r2SCAN meta-GGA gives rhombohedral GeSi8C (R3m) an elastic constant C33 of 238.9 GPa, an elastic constant C44 of 64.18 GPa, a Poisson's ratio (Voigt–Reuss–Hill average) of 0.232, an empirically estimated Vickers hardness of 9.982 GPa, an isotropic aggregate V_P of 8.243 km/s and a shear sound speed (polycrystalline) of 4.870 km/s.
optB88-vdW gives Mo3Co2Cu3 (R32) a D(E) averaged from about 0.2 eV below to about 0.2 eV above E_F of 0.993 states/eV per atom.
DFT-LDA gives L12 PtNi3 (uniaxially strained by +3% along [110]) a total magnetic moment per atom of 0.55 Bohr magnetons per atom. Measurements on unstrained PtNi3 (Cu3Au type, Pm-3m) find a saturation moment per atom of 0.415 μB (0 K, ordered state).
DFT (PBEsol) predicts that monoclinic Hg2Tl4SeS (P2/m) has a formation energy of -0.19 eV/atom.